First-principles data

[GGA-PBEsol] SnLa₂PbO₆ [#146]: E_f = -2.48 eV atom⁻¹
[rVV10] monoclinic BaBiO₃ [#12] (remark: doubtful: it includes the strain energy of another functional's geometry): E_f = -2.04 eV atom⁻¹
[HSE] InGaAlAs₃ [#156]: E_f = -0.47 eV atom⁻¹
[GGA-PBEsol] Pd₃AgCu₂ [#164]: E_f = -0.07 eV atom⁻¹
[r²SCAN] Cd₄PbSn₃S₈ [#25]: E_f = -0.57 eV atom⁻¹
[PET-OMAD-S (machine-learned potential)] ordered TiIn₀.₈Al₀.₂ [#123]: E_f = -0.25 eV atom⁻¹
[SevenNet-0 (machine-learned potential)] Sc₃Se₂S [#71]: E_f = -1.72 eV atom⁻¹
[r²SCAN] BaSrSnTe3 [C2]: E_f = -1.43 eV atom⁻¹
[rVV10] HfTi2Se6 [P-31m], sheet, 1 layer: E_f = -1.03 eV atom⁻¹
[GGA-PBEsol] CrMn2Ni5 [I4/mmm] (remark: doubtful): E_f = -0.06 eV atom⁻¹
[SCAN+rVV10] Ba₂SrCaO₄ [#123]: E_f = -2.92 eV atom⁻¹
[rev-vdW-DF2] TaSnS4 [P21/m], sheet, 1 layer (remark: doubtful: it includes the strain energy of another functional's geometry): E_f = -0.70 eV atom⁻¹
[HSE] LaTeSe₂O [#129] (remark: doubtful: it includes the strain energy of another functional's geometry): E_f = -1.66 eV atom⁻¹
[rev-vdW-DF2] LaPd₂Ga [#166] (remark: doubtful: it includes the strain energy of another functional's geometry): E_f = -0.82 eV atom⁻¹
[r2SCAN-L] TiMo₃W₂PtAl [#6]: E_f = -0.17 eV atom⁻¹
[revTPSS] SnPbHgO₂Cl₂ [#8] (remark: doubtful: it includes the strain energy of another functional's geometry): E_f = -1.01 eV atom⁻¹
[GGA-PBEsol] Au₂Cu₂AlIn₃Te₈ [#5]: E_f = -0.21 eV atom⁻¹
[GGA-PBEsol] VMnFeAl [#216]: E_f = -0.37 eV atom⁻¹
[HSE] Hf3Zn3N [Fd-3m] (remark: doubtful: it includes the strain energy of another functional's geometry): E_f = -0.72 eV atom⁻¹
[HSE] AgAl [#123] (remark: doubtful: it includes the strain energy of another functional's geometry): E_f = 0.01 eV atom⁻¹
[TM] ordered Hf₀.₅Ti₁.₅Pd [#99] (remark: doubtful: it includes the strain energy of another functional's geometry): E_f = -0.43 eV atom⁻¹
[BLYP] SrPdGa₄ [#63] (remark: doubtful: it includes the strain energy of another functional's geometry): E_f = -0.40 eV atom⁻¹
[LDA] La4Pt4MgIn [P4/m]: E_f = -0.99 eV atom⁻¹
[PET-MAD-S 1.6 (machine-learned potential)] Ba₅Ga [#123]: E_f = -0.14 eV atom⁻¹